CaCu2Sb2O4Se2 (space group P-1), As substituting for Se, 1 in 8 by LDA (remark: doubtful: it includes the strain energy of another functional's geometry) → substitutional energy 0.98 eV
Ta5Mn4Rh (space group P4/mmm), (110) surface, 8.5 Å film by r2SCAN → mean nearest-neighbor separation 2.549 Å, film thickness measured between the outermost atomic centers 6.642 Å, shortest nearest-neighbor distance 2.412 Å
In2PAs (space group P4/mmm, no. 123), Se substitutional on As (SeAs), 1 in 8 by r2SCAN → substitutional energy -1.23 eV
CrCaP2O7 (space group P-1, no. 2), neutral vacancy on the O sublattice (VO) (site 2 of 7), 44-atom cell by HSE06 (remark: not the ground state) → average outward breathing displacement of the defect's nearest neighbours -0.205 Å, largest displacement magnitude among host-lattice atoms 0.215 Å
Au5Y4La(1 1 0) slab (space group P4/mmm, no. 123), 10.0 Å film by r2SCAN → work function φ 3.24 eV
AgBC4N4 (space group P-43m) by PBEsol → bulk modulus K 42 GPa
copper cadmium tin selenide (space group Fmm2, no. 42) by PBEsol → lattice parameter a 8.222 Å, b lattice parameter 8.228 Å, length of lattice vector c 11.39 Å, ρ 5.809 g cm⁻³, mean nearest-neighbor separation 2.451 Å, mean bond length at the Cu site for 4-fold coordination 2.396 Å; vs measured: Cu2CdSnSe4 (tetragonal, I-42m): density 5.78 g/cm³ (calculated from lattice parameters, X-ray)
ZnMnIn2F6 (space group Fm-3m, no. 225), Al substitutional on Zn (AlZn), 1 in 4 by r2SCAN (remark: doubtful: the moment doesn't fit the electron count, so bands are partly filled on this k-mesh) → calculated largest energy gap near the Fermi level 2.480 eV, calculated occupied-unoccupied gap 0.000 eV